Simulation summary

Formula, Theory, Remark, Result
the reaction TiCpN* → TiN* + (Cp)* on N/Ti-terminated TiN(100), rev-vdW-DF2, this method puts whole depositions too far uphill, reaction energy at infinite separation of the adsorbed species 1.47 eV
the reaction SiBrN(CH3)2* → N(CH3)2* + SiBr* on Si-terminated hexagonal MoSi2(10-11), harmonic transition-state theory on rev-vdW-DF2, this method missed its lab check on barriers; the saddle has no imaginary mode on a rigid slab; the surface itself rearranges, "log10 k_fwd (s⁻¹) at 200 °C 8.4; log10 k_fwd (s⁻¹) at 300 °C 9.3; log10 k_fwd (s⁻¹) at 400 °C 9.9; common logarithm of the rate constant of the back reaction in s⁻¹ per site, at 300 °C and unit coverages 8.1"